SiH<sub>2</sub>Cl<sub>2</sub>/GaAs(110), clean surface, not dissociated, surface concentration 0.74E14 cm-2 by r2SCAN+rVV10 (remark: at best metastable, as a reacted form is lower in r2SCAN+rVV10) → E<sub>def</sub>,surf 0.03 eV, adsorbate contribution to the deformation energy 0.02 eV, interaction energy (E<sub>int</sub>) of the distorted fragments, adsorbate and surface -0.56 eV, change in nonlocal dispersion energy on adsorption -0.27 eV, change in vibrational zero-point energy (ZPE) due to adsorption 0.01 eV, maximum harmonic frequency of the adsorbate 2300 1/cm
rearranged hydroxyl-terminated (OH) hexagonal La<sub>2</sub>O<sub>3</sub>(0001) slab in which Cl atoms replace 7.5 OH groups per nm², simulation cell with a 1.20 nm² cross-section parallel to the surface by r2SCAN+rVV10 (remark: a rebuilt layer, which a real surface needn't reach) → modification-induced vacuum level shift, measured against the potential deep inside the slab 3.13 eV
the gas-phase dissociative electron attachment e⁻ + AlHMe → AlH + CH3⁻ by ωB97M-V//ωB97X-D3(BJ) (remark: not checked against measurements) → thermodynamic energy threshold E<sub>thr</sub> at 0 K 1.79 eV
W(110) with a terrace F coverage of 8.0 nm⁻², etch step *WF3 + *F → WF4(g) (the W is an adatom, and takes F from the terrace), simulation cell with a 1.13 nm² cross-section parallel to the surface by RPBE//r2SCAN+rVV10 (remark: not checked against measurements; a higher saddle may lie on the way) → activation energy 0.97 eV, energy barrier of the back reaction from the adsorbed products 0.86 eV
intermediate in the aqueous cleavage of the Si-O bond of Si(OH)-O at a corner of the cage Si4O6, whose other corners bear H (a cluster model of SiO2) by F⁻, 3 further explicit waters, etchant at 1 mol/L, associative path; at this point: adduct by ωB97M-V/SMD//B3LYP-D4 → Wiberg bond index of the Si–O bond to the leaving group 0.61, q<sub>IAO</sub>(central Si) 1.90 e, leaving O atom charge (IAO) -1.01 e, Wiberg bond index of the newly formed Si–F bond 0.51
fluorinated bixbyite In2O3(111), with 3.4 F per nm², reaction In(CH3)* + F* + CH4(g) → In(CH3)2* + HF(g) at a top In atom (originally bonded to 3 O and 3 F), 1.78 nm² cell by r2SCAN+rVV10 (remark: not checked against measurements; a state may be metastable) → ΔE of ligand uptake 3.39 eV
Al<sub>7</sub>BN<sub>8</sub> (space group Cm), Sn-on-B substitution (SnB), atomically ordered alloy by r2SCAN → d<sub>NN</sub>(Sn–N) at q = +1 2.05 Å, displacement of Sn from the lattice site in charge state +1 0.09 Å, d<sub>NN</sub>(Sn–N) at q = -1 2.14 Å, displacement of Sn from the lattice site in charge state -1 0.21 Å
the reaction CH3C(O)O* → CH2C(O)O* + H* on Cu(111) by harmonic transition-state theory on optB88-vdW//rev-vdW-DF2 (remark: the same calculation in rev-vdW-DF2 missed its lab check on barriers) → log10(k<sub>1</sub>/s⁻¹), forward step, T = 200 °C -7.0, log10(k<sub>1</sub>/s⁻¹), forward step, T = 300 °C -3.7, log10(k<sub>1</sub>/s⁻¹), forward step, T = 400 °C -1.3, log10 of the reverse reaction rate per site in s⁻¹ at unit coverages and 300 °C 7.4
SiO<sub>2</sub>(101) (α-cristobalite, 4.9 single silanols/nm²), gain peak (mostly the O-H stretch of OH bonded to Hf and Si) in the infrared difference spectrum (after less before, reacting groups only, field normal to the surface, 20 cm-1 line width) of the step O-HfCl3* + H2O → O-HfCl2(OH)* + HCl (earlier: HfCl4 binds at O-H and loses Cl as HCl), cell covering 1.6 square nanometres by r2SCAN+rVV10 (remark: not checked against measurements; the product may have lower forms) → IR band strength gained per cell, quoted for a single line with the same peak height 6.1 km/mol
transition state in the aqueous oxidation of the Ge-Si bond of GeH(SiH3)2-SiH3 (a cluster model of SiGe) by peracetic acid, 3 further explicit waters, etchant at 1 mol/L, one-step oxidation; at this point: Ge-O forms, Si-O forms, Ge-Si breaks, O-O breaks and H transfer by ωB97M-V/SMD//B3LYP-D4 → Wiberg bond index of the Ge–Si bond to the leaving group 0.74, q<sub>IAO</sub>(central Ge) -0.14 e, leaving Si atom charge (IAO) 0.66 e, Wiberg bond order (WBO) of the forming germanium–oxygen bond 0.14
bare NiAl(110), N atom (bonded to 3 H, and to Al of the surface) of intact adsorbed NH3, coverage 1.08 per nm² by RPBE ΔSCF on r2SCAN+rVV10 geometries (remark: not checked against measurements) → N 1s chemical shift from nitrogen bonded to 3 H in the free NH<sub>3</sub> molecule, vacuum-referenced by adding the adsorbate-free surface's work function -0.35 eV
the reaction Ni(CH3N(CH3)CH2C(CH3)O)(dmap)* → Ni(dmap)* + CH3N(CH3)CH2C(CH3)O* on Ni/Si-terminated NiSi(111), dmap: 1-dimethylamino-2-propoxide by optB88-vdW//rev-vdW-DF2 (remark: this method puts whole depositions too far uphill) → energy change of the surface reaction, each species adsorbed on its own -1.74 eV
one Mo atom on free-standing pristine monolayer 1H-WSe2, at 6% biaxial tension by RPBE on r2SCAN+rVV10 geometries (remark: not checked against measurements; may not be converged) → trans-sheet penetration energy barrier measured from the deepest adsorption or binding site 2.90 eV
amorphous In-Zn-O with In:Zn = 1:2, In atom (bonded to 4 O and 1 H; to 5 O without the defect; 1.95 Å from the defect) at an O vacancy holding one H (charge +1; as H on metal; the missing O was bonded to 2 In and 2 Zn; nearest metals Zn at 1.9 Å, In at 2.1 Å, In at 2.3 Å, Zn at 2.9 Å and Zn at 3.5 Å) by LAK on r2SCAN geometries (remark: such values missed their lab check, which had only other elements; a learned potential made the glass) → C_Q(¹¹⁵In) 263 MHz
diamond cubic Si (space group Fd-3m), interstitial vanadium (V, which isn't a vacancy), charge 0, spin 5/2, about Td symmetry, nucleus: Si with 4 Si at 2.31 to 2.41 Å and 1 V at 2.49 Å, 2.49 Å from the atom with the most spin, mean of 4 alike by PBEsol on HSE06 geometries (remark: the ground state is unsure; the isotropic part lacks core polarization) → A<sub>iso</sub>(²⁹Si) 1.84 MHz, anisotropic part b of the silicon-29 hyperfine interaction (where A∥ = a + 2b) 1.10 MHz
gas-phase ligand exchange between AlF<sub>3</sub> and SiCl<sub>4</sub> to form AlClF<sub>2</sub> and SiCl<sub>3</sub>F by PBE0-D3(BJ)//ωB97X-D3(BJ) (remark: not checked against measurements) → Δ<sub>r</sub>H(298 K) -26.3 kJ/mol
CH<sub>3</sub>I* dissociation to CH<sub>3</sub>* + I* on the TiN(100) surface exposing both N and Ti by harmonic transition-state theory on optB88-vdW//rev-vdW-DF2 (remark: the same calculation in rev-vdW-DF2 missed its lab check on barriers) → log10(k<sub>1</sub>/s⁻¹), forward step, T = 200 °C 10.7, log10(k<sub>1</sub>/s⁻¹), forward step, T = 300 °C 11.0, log10(k<sub>1</sub>/s⁻¹), forward step, T = 400 °C 11.3, log10 of the reverse reaction rate per site in s⁻¹ at unit coverages and 300 °C -2.3, log10 of the reactive sticking probability at 300 °C 0.0
gaseous CCl, name: chloromethylidyne radical by r2SCAN-D4//ωB97X-D3(BJ) → adiabatic ionisation potential (AIP) 9.10 eV
Sc<sub>5</sub>Rh<sub>2</sub>In<sub>4</sub> (space group Pbam), relaxed using the r2SCAN functional, c the shortest axis and b the longest by PBEsol + Boltzmann transport with a constant relaxation time (remark: the same calculation in r2SCAN missed its lab check on Hall coefficients for a constant mean free path; a component's sign depends on the scattering that is assumed; so anisotropic that a polycrystal's value can lie far from the mean) → initial slope dρ_H/dB of the ordinary Hall resistivity for B ∥ a at 295 K (negative if electron-like) -1.19 ×10⁻¹⁰ m³/C, 295 K ordinary Hall coeff. (low field, B along b, − for electrons, + for holes) -0.429 ×10⁻¹⁰ m³/C, low-field ordinary R<sub>H</sub> (295 K, H ∥ c) -6.68 ×10⁻¹⁰ m³/C, directionally averaged low-field Hall coefficient R<sub>0</sub> at T = 295 K -2.77 ×10⁻¹⁰ m³/C
free pair of neutral iron and tellurium atoms, lowest-lying state found, unrestricted orbitals by scalar-relativistic PBE0 (remark: unlike r2SCAN's) → net number of unpaired electrons at 1 Å 0.00, net number of unpaired electrons at 1.5 Å 4
Cu substituting for Sc at the coincidence interface of Al3Sc(111) with O-terminated α-quartz SiO2(0001), one solute atom per 0.87 nm², matched at 3:4 surface cells, rotated by 30°, SiO2 strained by 1.7% and 1.7% by PBEsol (remark: the same calculation in r2SCAN missed its lab check; an idealized interface, with no sites tried inside the SiO2; the partner has distorted; a lower structure may exist; the conductor would break within itself first; the fracture surfaces are metastable; the bare oxygen-rich face may have a lower form) → Rice-Wang change in cleavage work per impurity atom (negative when embrittling), impurity left on the Al<sub>3</sub>Sc side of the cleaved interface -0.87 eV
loss of one H atom from adsorbed CH<sub>2</sub>C(CH<sub>2</sub>)CH<sub>2</sub>O to the Ru(10-11) surface, leaving CH<sub>2</sub>C(CH<sub>2</sub>)CHO* and H* by optB88-vdW//rev-vdW-DF2 (remark: the same calculation in rev-vdW-DF2 missed its lab check; the saddle is mainly another motion than the bond's breaking) → activation energy from the adsorbed reactant 0.44 eV
amorphous In-Ga-Zn oxide (In:Ga:Zn = 2:3:1), H atom (neighbours Ga at 1.78 Å (which has 4 O), In at 1.85 Å (5 O); nearest O at 2.54 and 2.60 Å) at an O vacancy holding two H (charge 0; as two H on metals; the missing O was bonded to 1 In and 2 Ga; nearest metals Ga at 1.8 Å, In at 2.1 Å, Ga at 2.5 Å, Zn at 3.3 Å and Ga at 3.4 Å) by LAK on r2SCAN geometries (remark: such values missed their lab check, which had only other elements; a learned potential made the glass) → ²H quadrupolar coupling constant (C_Q) 0.064 MHz, η (EFG) 0.24
gaseous LaCl3(SMe2), name: trichloro(dimethyl sulfide)lanthanum by ωB97M-V//ωB97X-D3(BJ) → ΔE for cation relaxation from the neutral equilibrium structure -1.46 eV, energy change of the anion on relaxation from the neutral geometry -0.56 eV
one F atom replacing one O atom in amorphous In-Ga-Zn oxide (In:Ga:Zn atomic ratio 4:1:1), O site, original bond lengths Ga–O 2.00 Å, Zn–O 2.07 Å, In–O 2.27 and 2.30 Å by r2SCAN (remark: a learned potential made the glass; not checked against measurements; one site in one model) → incorporation energy of ½F<sub>2</sub> into the O vacancy (initial charge +2, final charge +1, Fermi energy at the CBM, negative if exothermic) -3.73 eV
lanthanum–aluminum co-doped tetragonal HfO<sub>2</sub> (P42/nmc), on 3.12% and 3.12% of cation sites respectively, with 1.56% of O sites vacant as compensation, fully relaxed, single Hf<sub>30</sub>LaAlO<sub>63</sub> SQS by r2SCAN (remark: not checked against measurements; the tetragonal cell is distorted, and is tetragonal only on average) → direction-averaged optical permittivity 4.69
amorphous TiO2, reaction Ti-O + H2 → Ti-H + H-O of one molecule with one Ti-O bond, at one 1.87 Å bond picked for a low transition state, with the attacked Ti bonded to 5 O, and the leaving O to 3 Ti at angles of 101° and 124° to the bond by r2SCAN on r2SCAN+rVV10 geometries (remark: barely checked against measurements; a learned potential made the glass; other bonds change too; probably about 0.2 eV too low, to judge by coupled cluster on molecules; the search is unsure in glasses with a metal; reducing the cations instead may be far more favourable; includes the molecule's move from another atom, where it may react more easily; the attacked bond doesn't fully break) → E<sub>TS</sub> − E(lowest state of the molecule beside the bond) 0.45 eV
the gas-phase dissociative electron attachment e⁻ + Bi(NMe2)2 → Bi(NMe2) + NMe2⁻ by PBE0-D3(BJ)//ωB97X-D3(BJ) (remark: not checked against measurements; a ground state's spin is unsure) → thermodynamic energy threshold E<sub>thr</sub> at 0 K 0.98 eV
bare silicon (001) wafer surface, 2×1 reconstructed, neutral Sb atom on Si's site, cell cross-section 2.36 nm² parallel to the surface by HSE06-D3(BJ)//r2SCAN+rVV10 (remark: r2SCAN+rVV10 missed its lab check; its electronic state is in doubt) → segregation energy to the 6th atomic layer from the 9th (negative = energetically favored) -0.14 eV
loss of one H atom from adsorbed CH<sub>3</sub>CHC(O)CHCHC to the Rh(211) surface, leaving CH<sub>2</sub>CHC(O)CHCHC* and H* by rev-vdW-DF2 (remark: this method missed its lab check) → activation energy from the adsorbed reactant 0.29 eV
gas-phase ion-pair formation e⁻ + Ti(tBu)Cl3 → TiCl3⁻ + tBu⁺ + e⁻ by B2GP-PLYP-D3(BJ)//ωB97X-D3(BJ) (remark: not checked against measurements) → thermodynamic energy threshold E<sub>thr</sub> at 0 K 6.90 eV
amorphous oxide with a metal composition of In:Ga:Zn = 1:1:2, H atom (neighbours Zn at 1.83 Å (which has 3 O), In at 1.88 Å (5 O); nearest O at 2.58 and 2.62 Å) at an O vacancy holding one H (charge 0; as H on metal; the missing O was bonded to 2 In and 2 Zn; nearest metals In at 1.9 Å, Zn at 2.0 Å, Zn at 2.2 Å, In at 2.7 Å and Zn at 3.5 Å) by LAK on r2SCAN geometries (remark: a learned potential made the glass; this form is never the stable one in HSE06) → local s spin magnetization inside the PAW sphere 0.016 electrons